compound, space group, system, functional, remark, surface energy [J/m2]
Th2Zn17-type Al₂Fe₁₅Sm₂, -, (0001) facet, DFT-r2SCAN, -, 1.91
AgZn18W17N36, P-6m2, (11-1) surface, DFT-r2SCAN, perhaps lowered by a distortion, 1.75
CaPd₄P₃ (calcium palladium phosphide), Pnma, (010) facet, DFT-r2SCAN, -, 0.77
intermetallic CuIn₃, P2₁/m, (011) facet, DFT-r2SCAN, -, 0.48